Compound  Space group  Functional  Theoretical density [g cm⁻³]  Average nearest-neighbor distance [angstrom]  Cell length a [angstrom]  c [angstrom]  ⟨d⟩ from the Zn site to its 6 NNs [angstrom]
Zn3MoO6  R3  r²SCAN  5.976  1.895  5.183  13.90  2.166